First-principles data

[PBEsol] RbSrCl2Br(101) surface [P4/mbm], 4.7 Å slab: surface energy per unit area = 0.26 J m-2
[PBEsol] Nb3VAs4Te4 [C2]: formation energy = -0.44 eV per atom
[HSE06] K2VCl3F(010) surface [Immm], 9.8 Å slab (remark: not the ground state): maximum spin magnetic moment on a single atom = 2.421 μ_B
[vdW-DF] RbK3Ag2Sb2 [Pm], neutral K-site vacancy (site 3 of 3), relative to the pure elements, supercell of 32 atoms (remark: doubtful: it includes the strain energy of another functional's geometry): formation enthalpy = 1.81 eV
[r2SCAN] Hf3ZrNb2V2N8 [P1]: ρ_calc = 9.736 g cm⁻³, average nearest-neighbor distance = 2.122 Å, a-axis length = 5.388 Å, b-axis length = 6.253 Å, unit cell dimension c = 6.352 Å, Hf–neighbour distance averaged over the 6 closest atoms = 2.200 Å
[r2SCAN] Sr2Ni3RuGe4 [C222]: formation energy = -0.54 eV per atom
[LDA] Ag5In4 [P-1], neutral Ag vacancy (next to 6 Ag and 6 In), 36-atom cell: D(E) averaged from about 0.4 eV below to about 0.4 eV above EF = 0.342 states/eV per atom
[LDA] InAl3P4 [Cm] (remark: doubtful: it includes the strain energy of another functional's geometry): formation energy = -0.51 eV per atom